the reaction C2* → 2 C* on Al/Ir-terminated IrAl(110) by r2SCAN+rVV10//rev-vdW-DF2 (remark: not checked against measurements) -> energy change of the surface reaction, each species adsorbed on its own 1.42 eV
gas-phase reaction e + AlH₂(NiPr₂) → AlH₂ + NiPr₂⁺ + 2e with rearrangement of the cation by ωB97M-V//ωB97X-D3(BJ) (remark: not checked against measurements) -> 0 K thermochemical threshold energy 9.14 eV
YOsB₂ (yttrium osmium boride) [Pnma, #62], r²SCAN meta-GGA geometry, axes labelled c, a, b from longest to shortest by LAK + Boltzmann transport with a constant mean free path (remark: not checked against measurements) -> orbital contribution to the transverse MR ratio (3-axis avg., B·λ = 100 T·nm) 2.3 %, orbital contribution to the transverse MR ratio (3-axis avg., B·λ = 1000 T·nm) 66 %, orbital Δρ_∥/ρ_0 averaged over three axes at Bℓ = 100 T·nm 1.2 %, orbital Δρ_∥/ρ_0 averaged over three axes at Bℓ = 1000 T·nm 18 %
wurtzite-type ZnO with magnesium on 50% of the cation sites, filling adjoining basal planes sequentially, unstrained Zn₂₄Mg₂₄O₄₈ supercell by GGA-PBEsol (remark: not checked against measurements) -> lattice parameter a 3.261 angstrom, lattice constant c 5.137 angstrom